amorphous SiO2 with 4.1 OH per nm², reaction C6H15OSi* + H* → C6H16OSi at a full inhibitor layer of butyl(dimethylamino)dimethylsilane (bound by SiMe2(nBu)(NMe2) + H* → SiC6H15* + C2H7N; 2.1 per nm²), 1.45 nm² cell / transition-state theory on optB88-vdW//r2SCAN+rVV10 (remark: r2SCAN+rVV10 missed its lab check on layers' densities and losses; a higher saddle may lie on the way; an unconfirmed saddle; one patch of a glass that a learned potential made; the saddle covers only part of the step; the slab has a lower form; with estimated vibrations) / log10(r_net / s⁻¹) per site at 150 °C, competing reactions neglected -17.1 / log10(r_net / s⁻¹) per site at 250 °C, competing reactions neglected -10.1 / log10(r_net / s⁻¹) per site at 350 °C, competing reactions neglected -5.3 / log10(r_net / s⁻¹) per site at 450 °C, competing reactions neglected -1.9